First-principles data

1. the reaction H2O* + O* → 2 OH* on Ni(111): RPBE//rev-vdW-DF2 (remark: not checked against measurements) reaction energy (each species adsorbed separately) 0.01 eV